formula; symmetry; system; method; remark; result; experimental value
tetragonal HfO₂(100) slab; -; 9.0 Å slab; DFT (PBE); -; ionization potential 5.0 eV; -
ZnCd₂S₃; Cmc2₁; -; DFT (PBEsol); -; atomic volume 23 Å³ per atom; -
Sc₃RuC₄(100) slab; Immm; 6.6 Å slab; DFT (PBEsol); -; calculated band gap Eg 0.0 eV; -
thortveitite-type In₂Ge₂O₇(110) slab; -; 10.6 Å slab; HSE06@PBE; -; conduction band minimum below the vacuum level 5.6 eV; -
LaScTaNbO₈; I4̄; -; DFT (PBEsol); -; formation energy from the elements -3.2 eV atom⁻¹; -
ordered Ga₀.₂₅Al₀.₇₅N; Pm; Al-site Si (site 1 of 3), 1/12 substitution; DFT (r2SCAN); -; "cell length a 5.071 angstrom; unit-cell parameter b 3.120 angstrom; c 5.401 angstrom; average distance from the dopant site to its 4 nearest neighbors 1.785 angstrom; change in average atomic volume 0.301 %"; -
BiSbSe₂Te; C2/m; atomically thin sheet, 2-layer-thick film; vdW-DF-cx; -; hole effective mass mh* harmonically averaged over directions 0.311 mₑ; -
Hf8C5; R-3m; neutral C vacancy (site 1 of 3), 26-atom cell, C-rich; DFT (PBEsol); -; defect formation energy 3.3 eV; -
Ga-I; -; -; DFT (PBEsol); -; "cell length a 4.504 angstrom; unit-cell parameter b 7.651 angstrom; c 4.505 angstrom"; a = 4.52 Å (A11, 293 K, on the paper's own axes)
SnGeO4; I41md; (110) surface, 7.0 Å film; PBE+D3; -; ionization potential 8.1 eV; -
RhAl₃(112̄0) slab; P6̄m2; 7.3 Å slab; DFT (PBEsol); -; density of states N(E) averaged over approximately EF ± 0.2 eV 0.596 states/eV per atom; -
MoGeSi; C2/m; -; DFT (PBEsol); -; atomic volume 14 Å³ per atom; -
WGeSi; C2/m; (001) surface, 18.3 Å film; PET-MAD-S 1.6 (machine-learned potential); -; surface energy per unit area 1.3 J/m^2; -
L10 IrV; P4/mmm; -; DFT (PBE); -; calculated band gap Eg 0.0 eV; -
Cd₂ZnCl₆; C2/m; atomically thin sheet, layer count 1; PBEsol+D3(BJ); doubtful; hole effective mass mh* harmonically averaged over directions 1.137 mₑ; -
Fe₂Ni₂B₃; C2/c; B-site P (10-fold site), dopant: P, 16.7%; DFT (PBEsol); doubtful: the average over energy may be far from the value at the Fermi level itself, and can even change the other way; density of states N(E) averaged over approximately EF ± 0.4 eV 0.728 states/eV per atom; -